crystal  case  method  remark  result
clean (110) facet of W  full inhibitor layer of aniline (bound by aniline → C6H6N* + ½ H2), A = 1.48 nm², θ = 2.0 molecules nm⁻²  RPBE//r2SCAN+rVV10  r2SCAN+rVV10 missed its lab check on layers' densities and losses; the full layer's count is a toss-up  mean reaction energy per molecule -0.58 eV; reaction energy of putting back the most weakly held molecule -0.32 eV
amorphous Si3N4 with 4.3 NH2 and 4.3 NH per nm²  full inhibitor layer of (3-aminopropyl)triethoxysilane (bound by APTES → SiC9H22NO3* + H*, opening a bond of the surface), 1.16 nm² cell, 1.7 molecules per nm²  HSE06-D3(BJ)//r2SCAN+rVV10  r2SCAN+rVV10 missed its lab check on layers' densities and losses; one patch of a glass that a learned potential made; sensitive to the site; the slab has a lower form; this layer may not form  mean reaction energy per molecule -1.77 eV; reaction energy of putting back the most weakly held molecule -2.15 eV
clean (0001) facet of Ru  full inhibitor layer of dichlorodimethylsilane (bound by SiMe2Cl2 → SiC2H5Cl2* + ½ H2), A = 1.57 nm², θ = 2.5 molecules nm⁻²  RPBE//r2SCAN+rVV10  r2SCAN+rVV10 missed its lab check on layers' densities and losses; a denser layer of further products may form; a molecule has in effect broken  mean reaction energy per molecule 0.87 eV; reaction energy of putting back the most weakly held molecule 1.05 eV
amorphous SiO$_{2}$ with 4.1 OH/nm²  full inhibitor layer of isopropanol (bound by iPrOH → C3H7O* + H*, opening a bond of the surface), A = 1.45 nm², θ = 1.4 molecules nm⁻²  optB88-vdW//r2SCAN+rVV10  r2SCAN+rVV10 missed its lab check on layers' densities and losses; one more molecule would fit; one patch of a glass that a learned potential made; sensitive to the site; the slab has a lower form; this layer may not form  mean reaction energy per molecule -1.40 eV
clean TiN (100) facet  full inhibitor layer of pyrrole (bound by pyrrole → C4H4N* + ½ H2), A = 1.78 nm², θ = 3.9 molecules nm⁻²  r2SCAN+rVV10  this method missed its lab check on layers' densities and losses  mean reaction energy per molecule -1.14 eV; reaction energy of putting back the most weakly held molecule -1.08 eV
amorphous Al2O3 with 7.2 OH per nm²  full inhibitor layer of HCOOH (bound by HCOOH + OH* → CHO2* + H2O), 1.11 nm² cell, 4.5 molecules per nm²  rev-vdW-DF2//r2SCAN+rVV10  r2SCAN+rVV10 missed its lab check on layers' densities and losses; one patch of a glass that a learned potential made; sensitive to the site; the slab has a lower form  mean reaction energy per molecule -0.32 eV; reaction energy of putting back the most weakly held molecule 0.05 eV
clean (110) facet of Mo  full inhibitor layer of 1,2,4-triazole (bound by triazole → C2H3N3*), A = 1.54 nm², θ = 2.6 molecules nm⁻²  RPBE//r2SCAN+rVV10  r2SCAN+rVV10 missed its lab check on layers' densities and losses  mean reaction energy per molecule -3.03 eV; reaction energy of putting back the most weakly held molecule -2.75 eV
silicon (100)-(2×1) surface in which every dimer carries one OH group and one hydrogen atom (OH always on the same side of the row)  full inhibitor layer of butanethiol (bound by BuSH + OH* → C4H9S* + H2O), A = 1.18 nm², θ = 3.4 molecules nm⁻²  ωB97M-V//r2SCAN+rVV10  r2SCAN+rVV10 missed its lab check on layers' densities and losses; this layer may not form  mean reaction energy per molecule -0.23 eV; reaction energy of putting back the most weakly held molecule -0.21 eV
amorphous HfO2 with 6.7 OH per nm²  full inhibitor layer of phenylphosphonic acid (bound by PhPO3H2 + OH* → PC6H5O3* + H* + H2O), 1.19 nm² cell, 3.3 molecules per nm²  optB88-vdW//r2SCAN+rVV10  r2SCAN+rVV10 missed its lab check on layers' densities and losses; one patch of a glass that a learned potential made; the first product reacted further  mean reaction energy per molecule -1.73 eV; reaction energy of putting back the most weakly held molecule -1.16 eV
clean (111) facet of Cu  full inhibitor layer of butanoic acid (bound by nPrCOOH → C4H7O2* + ½ H2), A = 1.48 nm², θ = 6.1 molecules nm⁻²  r2SCAN+rVV10  this method missed its lab check on layers' densities and losses  mean reaction energy per molecule -0.99 eV; reaction energy of putting back the most weakly held molecule -0.97 eV